compound	space group	functional	energy of formation [eV/atom]
tetragonal AgGa5Se8	No. 81	r2SCAN+rVV10	-0.62
cubic RaScO3	No. 221	r²SCAN	-2.98
rhombohedral SrZr4N5	No. 166	GGA-PBEsol	-1.75
kesterite Cu2ZnGeS4	No. 82	HSE	-0.59
tetragonal Cs2H	No. 136	r²SCAN	-0.09
monoclinic Zn3SnMo4O16	No. 8	r²SCAN	-1.89
monoclinic RhPt5Ge2	No. 8	r²SCAN	-0.33
CsY3Sc2Zr3N9	P3m1	r2SCAN+rVV10	-1.90